First-principles data

monoclinic HfO<sub>2</sub> (P2<sub>1</sub>/c), Lu–W complex (Lu<sub>Hf</sub>–W<sub>Hf</sub>), charge +1, atom: W with 7 O at 1.86 to 2.21 Å, part of the defect
functional: HSE06 ΔSCF on r²SCAN geometries
remark: such values missed their lab check, which had only other elements
W 4f core-level binding energy shift relative to substitutional W on the Hf site in charge state +2: -0.27 eV

single-layer WSe<sub>2</sub> with an amorphous HfO<sub>2</sub> overlayer, W atom (bonded to 1 H at 2.03 Å and 5 Se at 2.49 to 2.53 Å; bonded to the added H; 3.1 Å into the monolayer WSe2 from the other interface) at a Se vacancy with added 2 H (charge +2; 1.3 Å into the monolayer WSe2 from the interface) in a stack
functional: r²SCAN ΔSCF on HSE06+D3(BJ) geometries
remark: atoms' shifts narrowly missed their lab check; one small model of the interface
ΔE<sub>B</sub>(W 4f) relative to the mean defect-free monolayer WSe<sub>2</sub> line: 0.69 eV

tungstenite (WS<sub>2</sub>) (P6<sub>3</sub>/mmc), sulfur–tungsten divacancy (V<sub>S</sub>–V<sub>W</sub>), 2H polytype, at the measured lattice, charge -2, atom: W with 5 S at 2.27 to 2.40 Å, 2.4 Å from the defect
functional: PBEsol ΔSCF on r²SCAN geometries
remark: such values missed their lab check, which had only other elements; the ground state's spin is unsure
W 4f binding energy shift with respect to the pristine bulk: -1.19 eV

amorphous HfO<sub>2</sub> layer between (110)-oriented tungsten electrodes with an additional 6.2 oxygen atoms per square nanometre, W atom (bonded to 3 O at 2.07 to 2.29 Å and 6 W at 2.71 to 3.31 Å; bonded to the added O; in the electrode's outer plane) at interstitial O (1.3 Å outside the electrode's outer plane) in a stack
functional: LAK ΔSCF on r²SCAN geometries
remark: atoms' shifts narrowly missed their lab check; one small model of the interface; the stack has a lower, rebuilt form; includes a wider rearrangement of the stack
change in the same atom's W 4f binding energy on introducing the defect: 0.50 eV

amorphous Al<sub>2</sub>O<sub>3</sub> layer between (110)-oriented tungsten electrodes with an additional 6.2 oxygen atoms per square nanometre, W atom (bonded to 2 O at 2.10 to 2.17 Å and 7 W at 2.64 to 3.19 Å; bonded to the added O; in the electrode's outer plane) at interstitial O (1.4 Å outside the electrode's outer plane) in a stack
functional: r²SCAN ΔSCF
remark: atoms' shifts narrowly missed their lab check; one small model of the interface; the stack has a lower, rebuilt form
change in the same atom's W 4f binding energy on introducing the defect: 0.34 eV